Calculated properties

crystal & symmetry & system & functional & remark & result & experiment \\
\hline
CdZn₃S₃Te & Cm & - & HSE12s & - & theoretical minimum vertical band gap 1.268 eV & - \\
Sb₃AsS₆ & Pmc2₁ & 2D sheet, 1 ML & rVV10 & - & theoretical minimum vertical band gap 1.122 eV & - \\
SrAg₂Te₂ & C2/c & - & HISS & - & theoretical minimum vertical band gap 2.127 eV & - \\
B₃N₂P & I4̄m2 & - & r²SCAN & - & theoretical minimum vertical band gap 1.961 eV & - \\
SrZnAsF & - & slab cut parallel to the (100) plane, t ≈ 8 Å, outermost As atoms replaced with Sb & r²SCAN & - & theoretical minimum vertical band gap 0.835 eV & - \\
MgZn2Te3 & I-4m2 & (100) surface, 8.7 Å film & HISS & - & theoretical minimum vertical band gap 3.169 eV & - \\
Pb4CdS5 & I4 & - & HISS & - & theoretical minimum vertical band gap 1.742 eV & - \\
BeZn₂S₃ & Imm2 & (010) facet, 16.5 Å thick film & LDA & doubtful: the result may owe much to the strain of another method's geometry & theoretical minimum vertical band gap 2.654 eV & - \\
Ba₂MgB₂S₆ & C2/m & - & HSE & - & theoretical minimum vertical band gap 2.812 eV & - \\
CsMgBi & P4/nmm & (100) facet, 7.5 Å thick film & TM & - & theoretical minimum vertical band gap 0.564 eV & - \\
CdZn₂STe₂ & P3m1 & (112̄0) facet, 8.5 Å thick film & GGA-PBEsol & - & theoretical minimum vertical band gap 1.631 eV & - \\
InBN₂ & I4̄2d & (110) facet, 9.5 Å thick film & MGGAC & - & theoretical minimum vertical band gap 1.794 eV & - \\
CdZn₃Se₂Te₂ & P3m1 & - & HISS & - & theoretical minimum vertical band gap 1.175 eV; hole eff. mass (directional harmonic avg.) 0.342 mₑ & - \\
cadmium germanium nitride (CdGeN₂) & I4̄2d & (110) facet, 6.9 Å thick film & HSE & - & theoretical minimum vertical band gap 2.303 eV & - \\
KLiCu₂Br₄ & I222 & (001) facet, 12.5 Å thick film & HSE & - & theoretical minimum vertical band gap 3.670 eV & - \\
monoclinic zinc molybdate & - & (001) facet, 7.3 Å thick film & HSE & - & theoretical minimum vertical band gap 4.043 eV & bulk ZnMoO4 (wolframite, P2/c): band gap 3.22 eV \\
YMoN3 & Ama2 & (100) surface, 11.2 Å film & r²SCAN+SOC & - & theoretical minimum vertical band gap 1.944 eV & - \\
monoclinic RhBi₂ & - & (010) facet, 6.8 Å thick film & HSEsol+SOC & doubtful: the gap is so narrow that the bands may be crossed or inverted & theoretical minimum vertical band gap 0.174 eV & - \\
KGeNO & Pca2₁ & (100) facet, 8.6 Å thick film & HSE & - & theoretical minimum vertical band gap 3.570 eV & - \\
MgSnAt4 & C2/m & - & HSE06+D3 & - & theoretical minimum vertical band gap 2.289 eV & - \\
PdTeI₂ & P2₁/m & 2D sheet, 1 ML & TM & - & theoretical minimum vertical band gap 0.612 eV & - \\
ScIn₂N₃ & P3̄m1 & - & HSE & - & theoretical minimum vertical band gap 2.242 eV; hole eff. mass (directional harmonic avg.) 0.410 mₑ & - \\
CsRbTlSb & Imm2 & (010) facet, 6.2 Å thick film & HSE & - & theoretical minimum vertical band gap 0.580 eV & - \\
CaZnAs & C2/m & (110) surface, 11.6 Å film & HSE & - & theoretical minimum vertical band gap 0.728 eV & - \\